Crystal; Case; Functional; Remark; Result
two-atom system of uncharged Cr and Ni in free space; lowest electronic state found, relative to the separate atoms; scalar-relativistic MP2; not checked against measurements; "interaction energy at a separation of 0.25 Å 7348.9 eV; interaction energy at a separation of 0.3 Å 4728.1 eV; interaction energy at a separation of 0.35 Å 3213.4 eV; interaction energy at a separation of 0.4 Å 2283.5 eV; interaction energy at a separation of 0.45 Å 1606.0 eV; interaction energy at a separation of 0.5 Å 1118.8 eV"
the reaction Ru(acac)2* + H* → Ru(acac)* + Hacac* on Ru(10-11); Hacac: acetylacetone (enol), acac: acetylacetonate; optB88-vdW//rev-vdW-DF2; "this method puts whole depositions too far uphill; close to its periodic image, so may depend on the cell's size"; energy of reaction with all species adsorbed separately 0.13 eV
GaN; Li interstitial (Li_i), charge +1, no free-carrier scattering, 1e20 defects/cm³, averaged over directions; HSE06 (partly with r2SCAN force constants) + T-matrix and Boltzmann transport; "the same calculation in r2SCAN missed its lab check on dopants that give free carriers; the defect's scattering is probably a little low"; "lattice contribution to thermal conductivity at room temperature including boundary scattering with Lb = 20 nm 17.3 W/m·K; lattice contribution to thermal conductivity at room temperature including boundary scattering with Lb = 100 nm 40.4 W/m·K; lattice contribution to thermal conductivity at room temperature including boundary scattering with Lb = 1000 nm 87.4 W/m·K"
a single Mo adatom on W(110) with Mg in a quarter of its top layer; -; RPBE; "the same calculation in r2SCAN+rVV10 missed its lab check on metal adatoms; the added element's arrangement is assumed"; atomic adsorption energy with respect to the isolated atom (negative means binding) -5.232 eV